Simulation summary

BaSc2RuSb [I4/mmm, No. 139]; r2SCAN+rVV10; net magnetization: 0.0 Bohr magnetons per atom
Nd6Mg20In3 [R-3m]; r2SCAN meta-GGA; average volume per atom: 25 Å^3/atom